## CsKAgSb(110) slab (Ama2), 7.7 Å film
r2SCAN meta-GGA results
work function φ: 2.47 eV